Computed values

HSEsol run on Ta5Au in P2/m finished: calculated E_gap = 0.00 eV
PBEsol+DMFT run on PRhTa in P-62m, no. 189 finished: maximum dynamically screened moment of a d shell in the paramagnetic state = 0.035 Bohr magnetons, highest instantaneous on-site magnetic moment of the d electrons = 1.198 Bohr magnetons, quasiparticle mass renormalisation = 1.023